Computed values

Formula  Space group  System  Functional  Result  observed
Nb7O21Sr6  R-3  -  r2SCAN  γ (most stable face and termination) 0.73 J m⁻²  -
PoSiZr  P4/nmm  -  r2SCAN  bulk modulus K 39 GPa  -
NiSn3Sr  I4mm  -  r2SCAN  density 6.79 g/cm3; energy above the convex hull of competing phases 6 meV atom⁻¹; atomisation energy per atom 3.65 eV atom⁻¹; electronic density of states at the Fermi level N(E_F) 0.35 per eV per atom  -
CuLiTe  F-43m  neutral vacant Cu site, copper-rich environment  r2SCAN+rVV10  E_form -0.62 eV  -
Ag2GeHgS3Te  Cm  -  HSE06  average volume per atom 25.3 A^3/atom  -
InRb3Sb2  Ibam  -  r2SCAN+rVV10  computed band gap E_g 0.93 eV  -
K2ZnSb(SH)S3  P-1  -  HSE06  computed band gap E_g 3.69 eV  -
LaO4Sr3  C2/m  -  r2SCAN  crystal elongation from the Wulff construction 1.21; flatness of the equilibrium crystal habit 1.072; area-weighted mean surface energy from the Wulff construction 0.52 J m⁻²; energy of formation of a 5 nm nanocrystal -2.875 eV atom⁻¹; sphericity of the equilibrium crystal shape 0.88  -
Bi4S5Se  C2/m  -  HSE06  computed band gap E_g 0.99 eV  -
alpha-Zr(11-22) slab  P63/mmc  -  r2SCAN+rVV10  E_vac − E_F 3.63 eV  Zr (P63/mmc): work function = 4 eV (approximate mid-value of reported values)
AsMnS3(33-1) slab  C2/m  -  r2SCAN+rVV10  surface energy per unit area 0.43 J m⁻²  -
Ga2La3Ru2  P21/m  -  r2SCAN  formation energy -0.54 eV atom⁻¹  -